DFT results

We ran transition-state theory on HSE06-D3(BJ)//r²SCAN+rVV10 on the reaction O-AlMe(OiPr)* + O3 → O-AlMe(OCMe2-OOOH)* (oxidant's insertion; following O-H* + AlMe2(OiPr) → O-AlMe(OiPr)* + CH4; the grafted Al is bonded to one O and one OH of the surface) on hydroxylated (0001) surface of α-Al2O3 with a bridging OH density of 15.3 nm⁻² (1.37 nm² slab cell) (remark: not checked against measurements; a barrierless path may exist; a higher saddle may lie on the way; a lower path may exist; a spin crossing wasn't calculated; an electron probably moves on adsorption; its electronic state is in doubt; one determinant describes ozone poorly; the surface has already gained unpaired spins) and found that its log10 k (s⁻¹) for barrier crossing from the adsorbed state, 100 °C is 1.1, its log10 k (s⁻¹) for barrier crossing from the adsorbed state, 200 °C is 3.6, its log10 k (s⁻¹) for barrier crossing from the adsorbed state, 300 °C is 5.2 and its log10 k (s⁻¹) for barrier crossing from the adsorbed state, 400 °C is 6.3.
When the reaction Sc(HCOO)* + F* + HCOOH(g) → Sc(HCOO)2* + HF(g) at a top Sc atom (originally bonded to 6 F) on six-coordinated surface site of ScF3(100) (lateral cell area of 1.62 nm²) is calculated with r²SCAN+rVV10 (remark: not checked against measurements), the reaction energy of the ligand uptake step is -0.17 eV.
We ran r²SCAN+rVV10//rev-vdW-DF2 on the reaction N2O* → NO* + N* on Ru(0001) precovered with 2.5 acac per nm² (1.59 nm² cell, acac: acetylacetonate) (remark: not checked against measurements) and found that its ΔE of reaction with adsorbates at infinite separation is -1.64 eV.
We ran LAK on r²SCAN geometries on an H atom (neighbours Zn at 1.73 Å (which has 3 O), In at 1.90 Å (4 O); nearest O at 2.63 and 2.94 Å) at an O vacancy with one H 2.3 Å away (charge +1; as H on metal; the missing O was bonded to 1 In, 1 Ga and 1 Zn; the metals nearest to the vacant site are In at 2.1 Å, Zn at 2.4 Å, Ga at 3.3 Å, In at 3.5 Å and Zn at 3.7 Å) in low-density a-InGaZnO4 (ρ = 5.24 g/cm³) (remark: such values missed their lab check, which had only other elements; a learned potential made the glass; includes a lasting rearrangement of the glass) and found that its electric quadrupole coupling constant C_Q of the ²H nucleus is 0.051 MHz and its quadrupolar asymmetry is 0.46.
When a Pd_Zn center in wurtzite zinc monoxide (charge 0, spin 1, about Cs symmetry, nucleus: O with 3 Zn at 1.97 Å and 1 Pd at 2.14 Å, 2.14 Å from the atom with the most spin, mean of 2 alike) is calculated with hybrid DFT (HSE06), the ¹⁷O HFC principal value A_ii (lowest in magnitude) is -21.0 MHz, the intermediate-magnitude principal value of the ¹⁷O hyperfine tensor is -22.8 MHz, the ¹⁷O principal hyperfine coupling constant (largest in magnitude) is -61.4 MHz and the core spin-polarisation contribution to A_iso(¹⁷O) is 11.3 MHz.
We ran HSE06 on r²SCAN geometries on an H that isn't a hydroxyl's at interstitial H (charge 0; with a neutral H atom or a hole on O) in amorphous InZnO_x (In/Zn = 5/1) (remark: a learned potential made the glass; such forms are almost never the stable ones; most sites ionize in HSE06) and found that its ¹H isotropic hyperfine coupling a_iso averaged over 4 sites is 894 MHz, its isotropic part of the hydrogen-1 hyperfine tensor (lowest of 4 sites) is 703 MHz, its maximum isotropic ¹H hyperfine coupling constant over 4 sites is 1155 MHz and its site-to-site variation in the isotropic ¹H hyperfine coupling (1σ, 4 sites) is 194 MHz.
We ran r²SCAN on HSE06 geometries on P on Si's site next to interstitial H in ZrSiO4 (space group I41/amd) (charge -1, spin 1/2, about C1 symmetry, nucleus: O with 1 P at 1.58 Å and 2 Zr at 2.25 to 2.36 Å, 2.36 Å from the atom with the most spin) (remark: this charge is never the stable one; in a test radical the isotropic part was over 25% off the all-electron value) and found that its ¹⁷O isotropic hyperfine coupling constant is -1.11 MHz and its axial component of the ¹⁷O hyperfine tensor, (A∥ − A_iso)/2 is -1.24 MHz.
We ran rev-vdW-DF2 on the reaction AlCl2I* → AlCl2* + I* on Al/Cu-terminated θ-CuAl2(101) (remark: this method missed its lab check) and found that its activation barrier relative to the adsorbed reactant is 0.12 eV and its E_TS − E(gas-phase reactant) is -1.58 eV.
We ran r²SCAN+rVV10 on one Ne atom in a-GeS2 (remark: not checked against measurements; a learned potential made the glass; in some cells the top is approximate, as no saddle converged, or a lower site may be missing, or the barrier is only a lower bound for its path) and found that its median diffusion barrier over 5 cells (highest point on the lowest-barrier path through the glass, relative to the lowest-energy site) is 0.30 eV and its median ZPE-corrected diffusion barrier over 5 cells, from the most stable site to the highest point of the easiest path through the amorphous network is 0.31 eV.
We ran PBEsol ΔSCF on r²SCAN+rVV10 geometries on an N atom (in a molecule with no bond to the surface; bonded to 2 C and Mo; accepting an H bond from O; one of 2 alike) of intact adsorbed Mo(NtBu)2(NMe2)2 on α-cristobalite SiO2(101) with 4.9 single silanols per nm² (coverage 0.61 per nm²) (remark: its lab check passed, but had no case like this) and found that its binding energy E_b of the nitrogen 1s level with respect to the vacuum level of the surface without adsorbates (calibrated to one measured line) is 404.08 eV.
When SiH(GeH3)(OH)–GeH3 + H2O (aqueous Si–Ge cleavage assisted by H3PO4, SiGe cluster model) (3 more waters included explicitly, 1 mol dm⁻³ etchant, proceeds directly with no adduct) is calculated with r²SCAN-D4/SMD//B3LYP-D4 (remark: this method missed its lab check; the change with temperature is unreliable; ωB97M-V's barriers for Ge and SiGe are far above those from measured etch rates), the log10 k (Eyring, per bond, k in s⁻¹, 80 °C, 1 M etchant) is -2.3 and the log10 k (Eyring, per bond, k in s⁻¹, 160 °C, 1 M etchant) is -1.5.
We ran DD-PBE0 on HSE06 geometries on Si on Hf's site next to W on Hf's site in monoclinic HfO2 (space group P21/c) (charge -2, spin 1, about C1 symmetry, nucleus: W with 6 O at 2.02 to 2.24 Å, part of the defect and with the most spin) (remark: transition-metal guests' couplings missed their lab check; may be spin-contaminated; the orbital term is left out, and may be large; the isotropic part lacks core polarization) and found that its anisotropic ¹⁸³W hyperfine coupling constant b (A∥ = a + 2b) is 2.71 MHz.
When the ligand substitution [Au(NO3)(H2O)3]²⁺ + NO3⁻ ⇄ [Au(NO3)2(H2O)2]⁺ + H2O in aqueous medium (ligand, in any protonation state: nitrate) is calculated with r²SCAN-D4/SMD//B3LYP-D4 with no outer waters (remark: the same calculation in ωB97M-V/SMD missed its lab check; the method's mean absolute error on like measurements is 10.1 log units), the log10 of the association constant at 25 °C is 11.8.
We ran rev-vdW-DF2 on H_ad on the Si-terminated NiSi2(111) slab already carrying 15.6 Ni adatoms per nm² (simulation cell of 1.15 nm² in the surface plane) and found that its minimum adsorbate–surface H–Ni distance is 1.57 Å and its minimum adsorbate–surface H–Si distance is 1.78 Å.
When Be diffusion by exchange with a vacancy in zirconium(III) nitride (space group #225) (substitutional on the N site, paired with V_N) is calculated with PBEsol on r²SCAN geometries (remark: not checked against measurements), the impurity–vacancy binding energy (positive if attractive) is 0.21 eV.
When Mg-doped rock-salt CaO (4 Mg replacing Ca in 16 formula units) (one special quasirandom structure, stress-free, monoclinic Cm) is calculated with DFT (PBEsol) (remark: not checked against measurements), the lowest non-acoustic phonon frequency at the gamma point (32-atom cell, LO-TO splitting omitted) is 85 cm^-1 and the maximum optical phonon frequency at Γ (32-atom cell, LO–TO splitting neglected) is 525 cm^-1.
We ran transition-state theory on r²SCAN+rVV10 on the reaction NH2N(CH3)2(g) → NH2* + N(CH3)2* (dissociative adsorption; NH2 goes to the Ga rest atom and N(CH3)2 to the Ga adatom) at an adatom and the nearest rest atom (bare Ga and bare Ga) on clean GaN(0001)-(2×2) surface with Ga adatoms (1.05 nm² slab cell) (remark: this method missed its lab check on barriers) and found that its log10(rate/s⁻¹) per free site from the gas at 1 Torr, 1100 °C is 4.3, its log10 k (s⁻¹) for barrier crossing from the adsorbed state, 700 °C is 9.3, its log10 k (s⁻¹) for barrier crossing from the adsorbed state, 900 °C is 10.0 and its log10 k (s⁻¹) for barrier crossing from the adsorbed state, 1100 °C is 10.5.
When the attack of H3PO4(aq) that breaks the Si–N bond of Si(NHSiH3)2(NH2)-NH2 (a cluster representing silicon nitride) (1 M etchant, 3 more waters treated explicitly, associative channel, distinct from the lowest-lying path found) is calculated with LC-ωPBE-D3(BJ)/SMD//B3LYP-D4 (remark: this method missed its lab check; ωB97M-V's Si-N barriers are far below those from measured etch rates), the ΔG‡ at 25 °C (maximum rise in G from the reactants or any prior minimum) is 20.4 kJ mol⁻¹.
When the gas-phase ligand exchange TaH3Cp2 + Al(CH3)3 → TaH2(CH3)Cp2 + AlH(CH3)2 is calculated with ωB97M-V//ωB97X-D3(BJ) (remark: not checked against measurements), the reaction enthalpy ΔH_r (298 K) is 67.9 kJ mol⁻¹, the reaction Gibbs free energy (T = 100 °C, p = 1 bar) is 69.4 kJ mol⁻¹, the reaction Gibbs free energy (T = 200 °C, p = 1 bar) is 69.3 kJ mol⁻¹, the reaction Gibbs free energy (T = 300 °C, p = 1 bar) is 69.2 kJ mol⁻¹ and the reaction Gibbs free energy (T = 400 °C, p = 1 bar) is 69.0 kJ mol⁻¹.
We ran optB86b-vdW on a bilayer of H-WSeTe (Te-W-Se from the bottom) on H-WSeTe (Se-W-Te from the bottom) sliding from AbA BcB to AbA CaC stacking (stacking listed bottom to top, anions in uppercase) (remark: not checked against measurements; sensitive to the choice of valence shells) and found that its interlayer E_bind is 24.35 meV/Å², its potential energy barrier for sliding one layer over the other is 16.82 meV per unit cell, its area-normalised energy barrier to interlayer sliding is 1.670 meV/Å² and its peak shear stress between the layers is 430 MPa.
We ran RPBE on rescaled PBEsol geometries on the Ru impurity on the (111) surface of elemental rhodium (space group #225) (Ru adatom attached to the close-packed B-type step (triangular microfacet) of unreconstructed vicinal (332), terrace width 12.3 Å, one Ru per 8.0 Å of step) (remark: relaxed with another moment than this method's) and found that its atomic magnetic moment of ruthenium is 1.5 μB.
When the (C_O–La_Hf) defect complex in ordered Hf0.5Zr0.5O2 (space group #7) (polar orthorhombic phase, Hf and Zr in alternate (001) planes, charge 0, spin 1/2, on the O site with 2 Hf and 2 Zr at a mean 2.19 Å, about C1 symmetry, nucleus: Zr with 6 O at 2.05 to 2.18 Å and 1 C at 2.59 Å, 2.59 Å from the atom with the most spin) is calculated with hybrid DFT (HSE06) (remark: this charge is never the stable one; the isotropic part is numerically unsure by about 3 MHz; the isotropic part lacks core polarization), the isotropic ⁹¹Zr HFCC is -36.2 MHz.
When a Sr_Ga center in monoclinic gallium sesquioxide (charge +1, spin 1, on the Ga site with 6 O at a mean 2.00 Å, about Cs symmetry, nucleus: Ga with 6 O at 1.92 to 2.07 Å, 3.24 Å from the atom with the most spin, mean of 2 alike) is calculated with DD-PBE0 on HSE06 geometries (remark: a lower, rearranged state exists), the nuclear quadrupole coupling constant (NQCC) of gallium-69 is 9.66 MHz and the ∫(ρ↑ − ρ↓) dV over the atom's Voronoi cell is -0.003 electrons.
When Nb5 on S-deficient monolayer MoS2 (freestanding, one S vacancy per 16 top S sites) (non-reacted adsorption configuration) is calculated with r²SCAN+rVV10 (remark: this method missed its lab check; rests on an intact structure that is metastable against reacting with the surface; the flat form isn't level), the relative energy of the upright or heaped isomer with respect to the flat-lying isomer is -0.59 eV.
When SiH3(NMe2) adsorbed on AlN(0001), with OH on three in four of the top Al atoms and H2O on the rest (1.00 intact molecules per nm²) is calculated with r²SCAN+rVV10 (remark: the slab has an unscreened polarization field; the surface is metastable, as it has a lower form; at best metastable, as a reacted form is lower in r2SCAN+rVV10), the net charge of the adsorbed species by Bader partitioning is 0.11 e and the adsorbate-induced shift of the vacuum level is -0.51 eV.
When an O atom (bonded to 1 In and 3 Zn; 3.07 Å from the defect) at an O vacancy holding one H (charge -1; as H on metal; the missing O was bonded to 1 In and 3 Zn; nearest metals Zn at 1.9 Å, Zn at 2.1 Å, Zn at 2.1 Å, In at 2.2 Å and Zn at 3.1 Å) in amorphous InZnO_x (In/Zn = 1/3) is calculated with DFT (r2SCAN) (remark: not checked against measurements; a learned potential made the glass; it may ionize in a larger cell; metals trap two of the electrons, and in HSE06 such forms are almost never as stable as charge +1; without the cell's charged background, about 0.2 eV higher per unit of positive charge; with the core hole its sign may differ), the initial-state chemical shift of the O 1s binding energy from its mean in the defect-free film is 0.15 eV and the O 1s BE shift (initial state only, same atom, defective minus pristine) is -0.03 eV.
When an O atom (neighbours Ga at 1.81 Å (which has 4 O), Zn at 1.90 Å (4 O), Zn at 2.00 Å (3 O); 3.02 Å from the defect) at an O vacancy (charge 0; the missing O was bonded to 2 In, 1 Ga and 1 Zn; nearest metals Zn at 1.4 Å, In at 1.8 Å, In at 2.3 Å, Ga at 2.7 Å and Ga at 3.8 Å) in amorphous mixed oxide of indium, gallium and zinc in the atomic proportions 2:3:1 is calculated with r²SCAN with half a core hole (remark: such values missed their lab check; a learned potential made the glass), the chemical shift of the O K absorption edge onset vs. the same atom with the defect absent is -0.51 eV and the O K-edge NEXAFS centroid shift referenced to the same atom without the defect is -0.04 eV.
When a Mg_Re center in rhenium (space group #194) is calculated with optB86b-vdW on r²SCAN geometries (remark: not checked against measurements), the dissolution energy of Mg, referenced to bulk Mg is 1.51 eV.
When migration of the Au interstitial in zinc-blende gallium monophosphide (space group #216) (path: the lowest for long-range travel, charge -1) is calculated with DFT (r2SCAN) (remark: a rival form or path lies close; not checked against measurements), the lowest principal value of the elastic dipole difference, saddle point minus orientation-averaged ground state (positive = expansive) is -7.0 eV, the ΔP_2 (ΔP_1 ≤ ΔP_2 ≤ ΔP_3), principal values of the saddle-point elastic dipole minus the orientation-averaged ground-state dipole, positive = expansive is -2.8 eV and the largest eigenvalue of ΔP_ij = P_ij(saddle) − ⟨P_ij(ground state)⟩ averaged over orientations (positive for lattice expansion) is 6.9 eV.
When W on Ti's site in tetragonal SrTiO3 (space group I4/mcm) (charge +1, spin 1/2, about C1 symmetry, nucleus: Ti with 6 O at 1.88 to 2.02 Å, 3.92 Å from the atom with the most spin) is calculated with PBEsol on HSE06 geometries (remark: hardly checked against measurements for such a metal; some of the distortion may be the host's own; the orbital term is left out, and may be large), the ⁴⁷Ti anisotropic hyperfine coupling b (A∥ = a + 2b) is 1.53 MHz.
We ran DFT (r2SCAN) on an O atom (bonded to 1 In and 2 Ga; 3.18 Å from the defect) at an O vacancy (charge 0; the missing O was bonded to 1 Ga and 2 Zn; nearest metals Zn at 1.6 Å, Ga at 1.6 Å, Zn at 2.1 Å, Zn at 3.3 Å and Ga at 3.3 Å) in amorphous mixed oxide of indium, gallium and zinc in the atomic proportions 1:1:2 (remark: such values missed their lab check; a learned potential made the glass; includes a lasting rearrangement of the glass) and found that its ¹⁷O NMR quadrupolar coupling parameter C_Q is 5.91 MHz and its quadrupolar asymmetry is 0.07.
When a C atom (in C11H10Co2O5; bonded to 2 C and 2 Co) of the adsorbed product of the step CCTBA → CO* + C11H10Co2O5* (CCTBA dissociates at its Co-C bond) on bare Cu(111) (coverage 1.14 per nm²) is calculated with PBEsol ΔSCF on r²SCAN+rVV10 geometries (remark: not checked against measurements; the product may have lower forms), the core-level C 1s binding-energy shift (relative to C bonded to 2 C and 2 Co in gaseous CCTBA, after adding the adsorbate-free surface's work function) is -1.51 eV.